[rev-vdW-DF2] reaction Ru(hfac)2(CO)2* + H* → Ru(hfac)(CO)2* + Hhfac* on Ru(0001) precovered with 5.0 H per nm², 1.59 nm² cell, Hhfac: hexafluoroacetylacetone (enol), hfac: hexafluoroacetylacetonate (remark: this method missed its lab check on clean surfaces' barriers; the layer rearranges into a higher form than its reference, and a lower one may exist; the search may have missed a lower arrangement of the layer; DFT didn't follow the whole path; the clean surface's cell may differ in width; the clean surface's value is doubtful): transition-state destabilization relative to the clean surface, both energies referenced to the gas (positive = less stable) = -0.48 eV